Computed values

Formula & Symmetry & Case & Method & Result \\
\hline
Ba₂MnBi₂ & No. 72 & - & r2SCAN+rVV10 & formation enthalpy -0.91 eV atom⁻¹ \\
VPd₂ & No. 71 & without spin polarization & r2SCAN & calculated density 10.35 g cm⁻³; cohesive energy per atom 4.56 eV atom⁻¹; Fermi-level density of states 0.81 per eV per atom \\